Computed values

We ran PBEsol on Sc3Ga2N5 in C2/m and found that its lowest optical-branch frequency at the BZ center (negative for an imaginary mode) is 83.27 cm^-1, its mean high-frequency relative permittivity is 9.865 and its long-wavelength index of refraction (isotropic average) is 3.141.
When ScAlO3 in R3c is calculated with PBE, the lowest optical-branch frequency at the BZ center (negative for an imaginary mode) is 227.6 cm^-1.
When AgCo in P$\bar{6}$m2, hexagonal is calculated with PBEsol, the lowest optical-branch frequency at the BZ center (negative for an imaginary mode) is 99.66 cm^-1.
When RuFe2Ni in P4/mmm is calculated with PBE, the lowest optical-branch frequency at the BZ center (negative for an imaginary mode) is 141.9 cm^-1.
We ran MACE-MPA-0+D3(BJ) (machine-learned potential) on ZnSnTe$_{2}$ in R3m, rhombohedral and found that its lowest optical-branch frequency at the BZ center (negative for an imaginary mode) is 31.51 cm^-1.
When GaVC2 in No. 186 is calculated with PET-MAD-S 1.6 (machine-learned potential), the lowest optical-branch frequency at the BZ center (negative for an imaginary mode) is 85.20 cm^-1.
When AlGa$_{2}$PAs$_{2}$ in I$\bar{4}$m2, tetragonal is calculated with PET-OMat-S (machine-learned potential), the lowest optical-branch frequency at the BZ center (negative for an imaginary mode) is 78.76 cm^-1.
When SbVSe$_{4}$ in Imma, orthorhombic is calculated with SevenNet-l3i5 (machine-learned potential), the lowest optical-branch frequency at the BZ center (negative for an imaginary mode) is -112.1 cm^-1.
When GaIn$_{4}$As$_{2}$Sb$_{3}$ in R3m, rhombohedral is calculated with PET-OMat-S (machine-learned potential), the lowest optical-branch frequency at the BZ center (negative for an imaginary mode) is 25.13 cm^-1.
When Pb2CdAs2 in Cmc21 is calculated with PBE, the lowest optical-branch frequency at the BZ center (negative for an imaginary mode) is 26.75 cm^-1.
We ran PBEsol on InScN$_{2}$ in R$\bar{3}$m, rhombohedral and found that its lowest optical-branch frequency at the BZ center (negative for an imaginary mode) is 133.2 cm^-1 and its mean high-frequency relative permittivity is 9.093.
We ran LDA on FeScCl$_{6}$ in R3, rhombohedral and found that its lowest optical-branch frequency at the BZ center (negative for an imaginary mode) is 84.08 cm^-1.
When a freestanding sheet of β-InSe (1-layer slab) is calculated with r2SCAN+D3(BJ), the lowest optical-branch frequency at the BZ center (negative for an imaginary mode) is 38.17 cm^-1.
We ran MACE-MPA-0 (machine-learned potential) on Pt$_{2}$GeSi in P2$_{1}$/m, monoclinic and found that its lowest optical-branch frequency at the BZ center (negative for an imaginary mode) is 29.91 cm^-1.
When Al$_{2}$Ru$_{3}$Nb in P$\bar{3}$m1, trigonal is calculated with PBE, the lowest optical-branch frequency at the BZ center (negative for an imaginary mode) is 164.2 cm^-1.
We ran PBEsol on Li4PCl in R-3m (remark: doubtful) and found that its lowest optical-branch frequency at the BZ center (negative for an imaginary mode) is 53.42 cm^-1.
We ran MACE-MPA-0 (machine-learned potential) on HfAl$_{2}$CdO$_{6}$ in P$\bar{3}$m1, trigonal and found that its lowest optical-branch frequency at the BZ center (negative for an imaginary mode) is 76.62 cm^-1.
We ran SevenNet-0 (machine-learned potential) on Al$_{4}$Li$_{5}$ in P$\bar{3}$m1, trigonal and found that its lowest optical-branch frequency at the BZ center (negative for an imaginary mode) is 100.1 cm^-1.
When MnFeP2 in Pmn21 is calculated with PET-OMat-S (machine-learned potential), the lowest optical-branch frequency at the BZ center (negative for an imaginary mode) is 180.1 cm^-1.
When CoPtNi in Imm2 is calculated with EAM (force field), the lowest optical-branch frequency at the BZ center (negative for an imaginary mode) is 122.0 cm^-1.
We ran Stillinger-Weber (force field) on Zn3SSeTe in No. 156 and found that its lowest optical-branch frequency at the BZ center (negative for an imaginary mode) is 63.88 cm^-1.
When WCu$_{2}$S$_{2}$Se$_{2}$ in Fmm2, orthorhombic is calculated with PET-MAD-S 1.6+D3(BJ) (machine-learned potential), the lowest optical-branch frequency at the BZ center (negative for an imaginary mode) is 76.38 cm^-1.
When AlIn$_{2}$As$_{2}$Sb in Imm2, orthorhombic is calculated with PBE, the lowest optical-branch frequency at the BZ center (negative for an imaginary mode) is 45.75 cm^-1.
When GeBiSbTe4 in No. 160 is calculated with rVV10, the lowest optical-branch frequency at the BZ center (negative for an imaginary mode) is 34.42 cm^-1.